BiRh3S6 (Pnma) was studied in r2SCAN+rVV10, where its magnetic moment equals 0.00 μB per atom.

Measurements on Fe3C (cementite, Pnma) find a saturation moment per atom of 1.2 μB (291 K, average per Fe atom at 18 C). iron carbide (P6322) was studied in DFT-r2SCAN, where its magnetic moment equals 1.75 μB per atom.

Within DFT-PBEsol, Sc5Ni2Sb (I4/mcm) is found to have a magnetic moment of 0.00 μB per atom.

Within r2SCAN+rVV10, B2SeS2 (P21/c) is found to have a magnetic moment of 0.00 μB per atom.

Ni2SeS (Pmma) was studied in r2SCAN+rVV10, where its magnetic moment equals 0.00 μB per atom.

Ba2WPN5 (Pmc21) was studied in DFT-r2SCAN, where its magnetic moment equals 0.00 μB per atom.

Si2S5 (I41/acd) was studied in r2SCAN+rVV10, where its magnetic moment equals 0.00 μB per atom.

KSrHfNbO6 (F-43m) was studied in DFT-r2SCAN, where its magnetic moment equals 0.00 μB per atom.

Within r2SCAN+rVV10, RhVS3 (P21/m) is found to have a magnetic moment of 0.00 μB per atom.

BiScIrO6 (Pnc2) was studied in r2SCAN+rVV10, where its magnetic moment equals 0.00 μB per atom.

Within r2SCAN+U, Mn5GeO12 (Cmmm) is found to have a magnetic moment of 0.00 μB per atom.

ZnNi3S4 (Pmn21) was studied in r2SCAN+rVV10, where its magnetic moment equals 0.00 μB per atom.

Within DFT-r2SCAN, Mn2BN (P63/mmc) is found to have a magnetic moment of 0.00 μB per atom.

Within r2SCAN+U, NiW2O6 (Pnnm) is found to have a magnetic moment of 0.00 μB per atom.

Within DFT-r2SCAN, Al4SiC2 (R-3m) is found to have a magnetic moment of 0.00 μB per atom.

Within DFT-r2SCAN, LiZn2O2F (Cmc21) is found to have a magnetic moment of 0.00 μB per atom.

Ag5BiSeS3 (P4/mbm) was studied in r2SCAN+rVV10, where its magnetic moment equals 0.00 μB per atom.

Within r2SCAN+rVV10, Cu2AsF (P21) is found to have a magnetic moment of 0.00 μB per atom.

Co3Sn3As4 (C2) was studied in r2SCAN+rVV10, where its magnetic moment equals 0.07 μB per atom.

Within DFT-r2SCAN, Pa2GaC2 (I4/mmm) is found to have a magnetic moment of 0.00 μB per atom.

CuIn3Si2 (P-1) was studied in DFT-r2SCAN, where its magnetic moment equals 0.00 μB per atom.

Hf3In2Ga (Cmmm) was studied in DFT-r2SCAN, where its magnetic moment equals 0.00 μB per atom.

Within DFT-r2SCAN, ScHf3N4 (Pm-3m) is found to have a magnetic moment of 0.00 μB per atom.

Within r2SCAN+rVV10, RuSiO5 (P2) is found to have a magnetic moment of 0.07 μB per atom.